Simulation summary

At the r²SCAN+SOC level, Ag2HgGeS2Te2 (space group Fmm2) shows a density of states within about 0.2 eV of the Fermi level of 0.041 states/eV per atom.